Simulation summary

formula, space group, case, method, result
NiSi2, Fm-3m, Fe substitutional on Si, r2SCAN meta-GGA, partial charge on iron from Bader analysis 0.42 e; magnetic moment on the Fe atom 2.69 Bohr magnetons; defect relaxation volume -3.8 Å3; shortest Fe-Ni interatomic distance 2.47 Å; shortest Fe-Si interatomic distance 2.59 Å
HfC, Fm-3m, Fe substitutional on Hf, r2SCAN meta-GGA, partial charge on iron from Bader analysis 1.14 e; magnetic moment on the Fe atom 2.76 Bohr magnetons; defect relaxation volume -5.8 Å3; shortest Fe-C interatomic distance 2.26 Å
HfB2, P6/mmm, "vacancy-assisted Fe migration, Hf-site substitutional–vacancy pair, vacancy also on the Hf site", r2SCAN meta-GGA, QTAIM charge of Fe in the ground-state configuration 0.89 e; local magnetic moment on Fe in the most stable configuration 3.13 Bohr magnetons; relaxation volume in the lowest-energy state -6.7 Å3; shortest Fe–B interatomic distance in the most stable configuration 2.46 Å; shortest Fe–Hf interatomic distance in the most stable configuration 3.11 Å
Pd2Si, P-62m, "Fe substitutional on Si, lowest-energy inequivalent site", r2SCAN meta-GGA, partial charge on iron from Bader analysis 0.79 e; magnetic moment on the Fe atom 3.56 Bohr magnetons; defect relaxation volume 2.5 Å3; shortest Fe-Pd interatomic distance 2.49 Å